Compound & Symmetry & Method & ΔH$_{f}$ [eV atom⁻¹] \\
\hline
orthorhombic SrSnNbN$_{3}$ (strontium tin niobium nitride) & Pcca, #54 & DFT (r2SCAN) & -0.88 \\